At the r2SCAN level, the (111) surface of SiO2 (space group Fd-3m) (ending in half a plane of O over Si) shows an E$_{SS}$ − E$_V$ (filled surface states) of 3.60 eV, an offset of the empty surface band minimum below the bulk CBM of 1.11 eV and a direction-averaged surface stress (tensile positive) of 2.4 N/m.

According to r2SCAN+U, the (10$\bar{1}$0) surface plane of 2H-silver cobalt oxide (outermost layer AgO$_2$, subsurface 2 Co) has an E$_{SS}$ − E$_V$ (filled surface states) of 0.66 eV and a direction-averaged surface stress (tensile positive) of 0.9 N/m.

According to r2SCAN, the (001) surface plane of Li$_3$Sr$_2$NbN$_4$ (lithium strontium niobium nitride) (space group Pnnm) (outermost layer 2 Li (out of Li$_2$SrN$_2$), subsurface SrN$_2$ (out of Li$_2$SrN$_2$) and Li$_2$Sr$_2$Nb$_2$N$_4$) has an E$_{SS}$ − E$_V$ (filled surface states) of 0.38 eV, an offset of the empty surface band minimum below the bulk CBM of 1.72 eV and a direction-averaged surface stress (tensile positive) of 0.4 N/m.

At the r2SCAN+rVV10 level, the (110) surface plane of Cs$_2$TaCl$_6$ (cesium tantalum chloride) (space group Fm$\bar{3}$m) (outermost layer 2 Cl, subsurface Cs$_2$TaCl$_2$) shows an E$_{SS}$ − E$_V$ (filled surface states) of 0.14 eV and a direction-averaged surface stress (tensile positive) of 0.1 N/m.

At the r2SCAN level, the (001) surface plane of lutetium pyrosilicate (space group P2$_1$/c) (outermost layer half a plane of O, subsurface Si, O, Lu, O, O, O, Lu, O, Si and 2 O) shows an E$_{SS}$ − E$_V$ (filled surface states) of 0.92 eV, an offset of the empty surface band minimum below the bulk CBM of 0.28 eV and a direction-averaged surface stress (tensile positive) of 0.3 N/m.

According to r2SCAN, the (11-1) surface of HfSi2O6 (space group C2/c) (ending in O over Si) has an E$_{SS}$ − E$_V$ (filled surface states) of 0.70 eV, an offset of the empty surface band minimum below the bulk CBM of 0.34 eV and a direction-averaged surface stress (tensile positive) of -0.4 N/m.

According to r2SCAN+U, the (010) surface plane of Ge1 Mn1 O4 (space group Cmmm) (outermost layer O, subsurface MnGeO$_2$) has an E$_{SS}$ − E$_V$ (filled surface states) of 0.56 eV and a direction-averaged surface stress (tensile positive) of 1.9 N/m.

According to r2SCAN, the (110) surface plane of antifluorite distrontium silicide (outermost layer Sr$_2$Si, subsurface Sr$_2$Si) has an E$_{SS}$ − E$_V$ (filled surface states) of 0.18 eV and a direction-averaged surface stress (tensile positive) of 0.4 N/m.